First-principles data

When Ni-site Li in amorphous Ni50Ta50 (mean of the per-site values) is calculated with r2SCAN (remark: this method missed its lab check; a learned potential made the glass; some hops end in hardly any well; only 2 sites gave a value; sites were chosen for an easy hop of the host's atom), the ΔQ relative to Ni self-diffusion (ΔEm − Eb, vacancy mechanism, Eb > 0 for attraction) is -0.14 eV.
When H3O⁺-assisted cleavage of the Si-H bond of SiH3-H by HF in aqueous solution (1 M pre-complexed etchant, +3 explicit H2O, direct reaction, no adduct formed) is calculated with ωB97M-V/SMD//B3LYP-D4 (remark: this method missed its lab check), the Δ‡G at 25 °C (greatest increase from the reactants or any preceding local minimum) is 96.2 kJ/mol and the log10 of the reaction rate per bond in 1/s from the Eyring equation at 25 °C with the preassociated etchant complex at 1 M is -4.1.
When diffusion of the pair of substitutional S and a vacancy on Co sites along the Σ11 (113)[1-10] symmetric tilt grain boundary in fluorite CoSi2 is calculated with PBEsol (remark: not checked against measurements; a lower path may exist), the diffusion barrier along [1-10] is 4.15 eV.
When a nitrogen antisite on the boron site in h-boron nitride (total magnetic moment 1 μB for q = +1 and 0 μB for q = 0) is calculated with HISS + one-dimensional multiphonon theory with HSE06 coupling (remark: such values missed their lab check badly, and real capture can be far faster), the σp(T = 300 K) for direct multiphonon capture of a hole at a defect of charge 0 is 2.8e-20 cm².